Calculated properties

Formula  Space group  Case  Method  Estimated relative weight of Al states in the Fermi-level PDOS [%]  Estimated relative weight of Nb states in the Fermi-level PDOS [%]
Al (aluminum)  Fm-3m  niobium atoms randomly occupying aluminum lattice sites, 12.0 per 100 lattice sites  r2SCAN on PBEsol geometries  39  61